{"compound": "ErPt2Si2", "space_group": "P4/nmm", "method": "r2SCAN meta-GGA", "5d orbital population per Er atom (occupied states)": 2.2, "occupied Er 5d band center relative to the Fermi level [eV]": -3.10, "5d orbital population per Pt atom (occupied states)": 8.9, "occupied Pt 5d band center relative to the Fermi level [eV]": -4.71, "3p orbital population per Si atom (occupied states)": 2.9, "occupied Si 3p band center relative to the Fermi level [eV]": -4.50}
{"compound": "ordered InSb0.125As0.875", "space_group": "F-43m, no. 216", "method": "r2SCAN+rVV10", "5s orbital population per In atom (occupied states)": 1.1, "occupied In 5s band center relative to the Fermi level [eV]": -5.92, "5p orbital population per In atom (occupied states)": 1.7, "5s orbital population per Sb atom (occupied states)": 1.4, "occupied Sb 5s band center relative to the Fermi level [eV]": -9.07, "5p orbital population per Sb atom (occupied states)": 3.6}
{"compound": "Sr3Ga3TaSi2O14", "space_group": "P321", "method": "r2SCAN meta-GGA", "3p orbital population per Si atom (occupied states)": 0.9, "occupied Si 3p band center relative to the valence band maximum [eV]": -3.48, "2p orbital population per O atom (occupied states)": 5.1, "occupied O 2p band center relative to the valence band maximum [eV]": -1.90}
{"compound": "SnZn2Sc5", "space_group": "I4/mcm, no. 140", "method": "r2SCAN meta-GGA", "3d orbital population per Sc atom (occupied states)": 1.9, "occupied Sc 3d band center relative to the Fermi level [eV]": -1.18, "3d orbital population per Zn atom (occupied states)": 9.9, "occupied Zn 3d band center relative to the Fermi level [eV]": -7.15, "5s orbital population per Sn atom (occupied states)": 1.4, "occupied Sn 5s band center relative to the Fermi level [eV]": -7.66}
{"compound": "La6Sn2AsSe3", "space_group": "C2/m", "method": "r2SCAN+rVV10", "5p orbital population per Sn atom (occupied states)": 3.0, "occupied Sn 5p band center relative to the Fermi level [eV]": -1.17, "4s orbital population per As atom (occupied states)": 1.5, "occupied As 4s band center relative to the Fermi level [eV]": -10.38, "4p orbital population per As atom (occupied states)": 3.8, "occupied As 4p band center relative to the Fermi level [eV]": -2.40}
{"compound": "IrCoCaGe2", "space_group": "I-4m2, no. 119", "method": "r2SCAN meta-GGA", "3d orbital population per Co atom (occupied states)": 8.0, "occupied Co 3d band center relative to the Fermi level [eV]": -1.63, "5d orbital population per Ir atom (occupied states)": 8.2, "occupied Ir 5d band center relative to the Fermi level [eV]": -3.36, "4s orbital population per Ge atom (occupied states)": 1.5, "occupied Ge 4s band center relative to the Fermi level [eV]": -9.44}
{"compound": "YCuOTe", "space_group": "P4/nmm", "method": "r2SCAN meta-GGA", "5s orbital population per Te atom (occupied states)": 1.7, "occupied Te 5s band center relative to the valence band maximum [eV]": -11.91, "5p orbital population per Te atom (occupied states)": 4.8, "occupied Te 5p band center relative to the valence band maximum [eV]": -3.42}
{"compound": "Mn5Ga2Al", "space_group": "I4/mmm", "method": "r2SCAN meta-GGA", "3p orbital population per Al atom (occupied states)": 2.8, "occupied Al 3p band center relative to the Fermi level [eV]": -3.31}
{"compound": "CuRh3Ni2", "space_group": "C2/c, no. 15", "method": "r2SCAN meta-GGA", "3d orbital population per Ni atom (occupied states)": 8.7, "occupied Ni 3d band center relative to the Fermi level [eV]": -2.14, "4d orbital population per Rh atom (occupied states)": 8.3, "occupied Rh 4d band center relative to the Fermi level [eV]": -2.99, "3d orbital population per Cu atom (occupied states)": 9.7, "occupied Cu 3d band center relative to the Fermi level [eV]": -2.88}
{"compound": "C14H18Cl2N2Pt", "space_group": "P21/c", "method": "r2SCAN+rVV10", "2p orbital population per C atom (occupied states)": 2.9, "occupied C 2p band center relative to the valence band maximum [eV]": -5.12, "3p orbital population per Cl atom (occupied states)": 5.5, "occupied Cl 3p band center relative to the valence band maximum [eV]": -2.28}
{"compound": "Cu2Pd5", "space_group": "C2/c, no. 15", "method": "r2SCAN meta-GGA", "4d orbital population per Pd atom (occupied states)": 9.3, "occupied Pd 4d band center relative to the Fermi level [eV]": -2.54, "3d orbital population per Cu atom (occupied states)": 9.8, "occupied Cu 3d band center relative to the Fermi level [eV]": -1.98}
{"compound": "ordered LaOI0.25Cl0.75", "space_group": "P4mm, no. 99", "method": "r2SCAN+rVV10", "5d orbital population per La atom (occupied states)": 1.2, "occupied La 5d band center relative to the valence band maximum [eV]": -2.34, "4f orbital population per La atom (occupied states)": 0.2, "occupied La 4f band center relative to the valence band maximum [eV]": -1.43, "2p orbital population per O atom (occupied states)": 4.7, "occupied O 2p band center relative to the valence band maximum [eV]": -1.68}
{"compound": "C32H32N2O3", "space_group": "C2, no. 5", "method": "r2SCAN+rVV10", "2p orbital population per N atom (occupied states)": 3.6, "occupied N 2p band center relative to the valence band maximum [eV]": -6.25}
{"compound": "Ce3Si2S8I", "space_group": "C2/c, no. 15", "method": "r2SCAN meta-GGA", "5d orbital population per Ce atom (occupied states)": 1.6, "4f orbital population per Ce atom (occupied states)": 1.2, "occupied Ce 4f band center relative to the valence band maximum [eV]": -0.21, "3p orbital population per Si atom (occupied states)": 2.2, "3p orbital population per S atom (occupied states)": 4.6, "occupied S 3p band center relative to the valence band maximum [eV]": -3.11}
{"compound": "AlPt3Pd12", "space_group": "P4/mmm, no. 123", "method": "r2SCAN meta-GGA", "4d orbital population per Pd atom (occupied states)": 9.3, "occupied Pd 4d band center relative to the Fermi level [eV]": -2.71, "5d orbital population per Pt atom (occupied states)": 9.0, "occupied Pt 5d band center relative to the Fermi level [eV]": -2.92, "3p orbital population per Al atom (occupied states)": 1.9, "occupied Al 3p band center relative to the Fermi level [eV]": -3.96}
{"compound": "Ca3PbC4O12", "space_group": "R32, no. 155", "method": "r2SCAN meta-GGA", "6s orbital population per Pb atom (occupied states)": 1.9, "occupied Pb 6s band center relative to the valence band maximum [eV]": -5.44, "6p orbital population per Pb atom (occupied states)": 0.8, "occupied Pb 6p band center relative to the valence band maximum [eV]": -3.90, "2p orbital population per C atom (occupied states)": 1.4, "occupied C 2p band center relative to the valence band maximum [eV]": -6.06}